Computed values

Calculations on TmAu4 (I4/m) with r2SCAN yield a minimum Au–Au interatomic distance of 2.96 Å and a dNN(Tm–Au) of 2.97 Å.
Calculations on Sr3PtZn3 (C2/m) with r2SCAN yield a dNN(Pt–Zn) of 2.59 Å, a minimum Zn–Zn interatomic distance of 2.64 Å and a dNN(Sr–Zn) of 3.16 Å.